First-principles data

## BiOBr(001) [P4/nmm] on top of ZrMo2O8(001) [C2/c]
r2SCAN+rVV10 results
work of separation: 0.267 J/m²
shortest distance across: 3.04 Å
interface dipole: -0.111 eV

## Ir2P(100) [Fm-3m] on top of Au(100) [Fm-3m], fit 2
r2SCAN+rVV10 results
work of separation: 3.41 J/m²
shortest distance across: 2.67 Å
contact potential: -0.0213 eV

## Rh(100) [Fm-3m] on top of NiGe(011) [Pnma]
r2SCAN+rVV10 results
work of separation: 3.66 J/m²
shortest distance across: 2.30 Å
contact potential: 0.395 eV

## α-NaFeO2-type SrHfN2 [R-3m]
r2SCAN+rVV10 results
bulk modulus: 172 GPa

## Al0.125Ga0.875N/Al0.5625Ga0.4375N on Al0.6875Ga0.3125N(0001)
HSE06 + spin-orbit coupling results
remark: this method failed a lab check: barrier for holes
hole barrier from the first layer into the second: 0.400 eV

## a-AlBO3 deposited on GaN
r2SCAN with hybrid band edges results
remark: a learned potential made the glass
hole barrier: 1.74 eV

## BN on WS2
r2SCAN+rVV10 with HSE06 band edges results
remark: this method failed a lab check: barrier for holes
hole barrier from the lower sheet into the upper: 0.848 eV

## SrHBr(001) [P4/nmm] on top of RbLaS2(10-14) [R-3m]
r2SCAN+rVV10 results
work of separation: 0.214 J/m²
shortest distance across: 3.51 Å
interface dipole: 0.00846 eV

## NdTe(100) [Fm-3m] on top of MgO(100) [Fm-3m]
r2SCAN+rVV10 results
remark: this method failed a lab check: work of separation
work of separation: 0.392 J/m²

## Al(111) [Fm-3m] on top of FeSn(0001) [P6/mmm]
r2SCAN+rVV10 results
work of separation: 3.07 J/m²
shortest distance across: 2.46 Å
contact potential: -0.566 eV

## MgF2(100) [P42/mnm]/BaHI(001) [P4/nmm] junction
r2SCAN+rVV10 with HSE06 band edges results
valence offset (film less substrate): -5.56 eV
conduction offset (film less substrate): 0.582 eV

## Ni2B(101) [I4/mcm] on top of La(0001) [P63/mmc]
r2SCAN+rVV10 results
work of separation: 3.65 J/m²
shortest distance across: 2.55 Å
contact potential: 1.60 eV